{"compound": "monoclinic VRbS2", "space_group": "#15", "method": "r2SCAN+rVV10", "mass density [g/cc]": 3.13, "formation energy with respect to competing phases [meV atom⁻¹]": 77, "cohesion energy [eV per atom]": 4.28}